Calculated properties

Formula, Space group, System, Method, Electronic contribution to the dielectric constant
Li2SO4·H2O, "P21, No. 4", at the r2SCAN geometry, r2SCAN with independent particles and HSE06's gap, 2.25